Computed values

Crystal	Case	Method	Remark	Outward displacement of the Si atom [Å]	Number of the Si atom's remaining bonds to the surface
amorphous SiO2 (1.4 free OH per nm²)	top Si atom (originally bonded to 4 O) carrying 3 hfac (the surface has 3 H on its O atoms), cell area 1.45 nm²	r²SCAN+rVV10	a state is an ion pair, not a neutral adsorbed molecule; a state may be metastable; another Si also takes a fifth neighbour, which the equation doesn't show; crowded by its periodic images; one patch of a glass that a learned potential made; the site is in a strained three-membered ring; the surface is metastable, as it has a lower form	1.94	0